formula; symmetry; system; method; remark; workfunction [eV]
La2InGa; Fm-3m; (110) surface, 10.8 Å film; PBEsol; -; 2.86
AuAgIn; I4mm, #107; (110) slab, 10.1 Å film; PBEsol; -; 4.55
RhPt2Sn4; R-3m, #166; (10-11) slab, 3.6 Å film; PBEsol; doubtful: the k-mesh, or the interpolation on it, may be too coarse; 4.41
InGa2N2As; Imm2, #44; (100) slab, 6.9 Å film; r²SCAN+SOC; doubtful; 4.47
Nb2CN; P3m1; (11-20) surface, 6.2 Å film; PBEsol; -; 3.81
Pd2AgSb; -; (110)-oriented film, about 9 Å thick (on the ordered crystal's own axes); HSE06; -; 4.61
CrAl12; Im-3, #204; (001) slab, 7.5 Å film; LDA; -; 3.95
MoPd7; I4/mmm, #139; (100) slab, 5.8 Å film; r²SCAN+SOC; -; 4.80
K2CuNbSe4; Fddd; (100) surface, 7.1 Å film; rev-vdW-DF2; doubtful: a missing or small moment may come from starting with too little spin, or none; 3.98
TaZn8; I4/mmm, #139; (100) slab, 8.2 Å film; r2SCAN; -; 4.22
CrIr5; Cmmm; (010) surface, 17.0 Å film; PBEsol; -; 5.35
BaCaAu2; Fm-3m, #225; (110) slab, 5.3 Å film; PBEsol; doubtful; 2.24
Cu3InSe4; I-42m, #121; (100) slab, 11.2 Å film; HSE06; -; 5.34
Y5AuTe4; -; (001)-oriented film, about 9 Å thick (on the ordered crystal's own axes), with Sc for the outermost Y; HISS; doubtful: this k-mesh is coarse for a metal; 3.24
Ta2Nb4CN5; C2/m, #12; (100) slab, 16.9 Å film; r2SCAN; -; 3.62
MnIr4; I4/m; (110) surface, 4.2 Å film; HISS; "not the ground state; doubtful"; 5.00
Pt3Ag2; P-3m1; (0001) surface, 11.8 Å film; HSE06; doubtful; 5.84
HfTaS2Se2; -; two-dimensional crystal; PBEsol; -; 5.05
BaSc2As2; I4/mmm, #139; (101) slab, 4.2 Å film; vdW-DF-cx; -; 2.46
MnAlSi; Pnma, #62; (010) slab, 7.6 Å film; LDA; -; 4.23
Ir4CuAl5; P4/mmm, #123; (110) slab, 8.4 Å film; rev-vdW-DF2; -; 5.30
ScZrSe; P4/nmm, #129; (101) slab, 10.4 Å film; TM; -; 3.57
CoNiCu3; I4mm; (110) surface, 7.0 Å film; PBEsol; -; 4.77
V6Ga2C; I4/mmm, #139; (101) slab, 13.2 Å film; r²SCAN+SOC; -; 4.32